First-principles data

## LiTaO3 (lithium tantalate) (No. 161), cleavage fracture along a (01-12) sheet of H_i defects, LiNbO3-type structure, 7.12 H per nm² or 2 per primitive cell of the plane, neutral cell, cut between atomic planes 1.03 Å apart, with Li outermost on one side and O on the other, with H on the relaxed surface after cleaving
r²SCAN results
remark: may depend on the slab's thickness; may be a surface state
depth of the highest filled level below the vacuum level (of the face with H, on the side cut with Li outermost): 5.94 eV

## SnO2 (P42/mnm), (110) surface, rutile-type structure, 16.8 Å slab, relaxed in the 1×1 cell, cut between atomic planes 0.75 Å apart, with O outermost on both sides
r²SCAN results
remark: may be a surface state
E_vac − E_HOMO: 7.66 eV